1. pristine aluminum (111) substrate, surface Al atom (bonded to 9 Al, and to O of the adsorbate; 0.3 Å above the adsorbate-free surface's top heavy atom) beside intact adsorbed EtOH, adsorption density 0.91 nm⁻²: r2SCAN+rVV10 lower end of the Al–Al bond-length range 2.82 Å, longest Al–Al bond 3.02 Å, bond length between surface Al and adsorbate O 2.02 Å